Calculated properties

According to DFT-r2SCAN, the (011) surface plane of MgSO4 in No. 62 has an E_surf of 0.63 J m⁻².
According to r2SCAN+rVV10, the (011) surface of SrZnO2 in Pnma has an E_surf of 1.40 J m⁻².
At the DFT-r2SCAN level, the (20-21) surface of HfOsP in P-62m shows an E_surf of 1.92 J m⁻².
According to DFT-r2SCAN, the (0001) surface plane of NiSi3As in No. 164 (NSP calculation) has an E_surf of 0.05 J m⁻².
According to r2SCAN+rVV10, the (101) surface plane of ZrRhGe in No. 62 has an E_surf of 2.11 J m⁻².
At the DFT-r2SCAN level, the (010) surface of Ba2PdPt2 in Cmce shows an E_surf of 0.63 J m⁻².
According to DFT-PBE, the (001) surface of Cr2B in I4/mcm (no spin) has an E_surf of 3.58 J m⁻².
At the DFT-r2SCAN level, the (010) surface plane of Ti3Pt11H2 in No. 21 (alternate slab termination) shows an E_surf of 0.93 J m⁻².